1. hcp Ru (10-13)[1-210] symmetrical tilt grain boundary containing W, solute concentration per unit boundary area: 1.5 nm⁻²: RPBE (remark: the same calculation in r2SCAN missed its lab check) segregation energy at the most stable site, relative to the most stable site in bulk Ru (negative = bound) -0.25 eV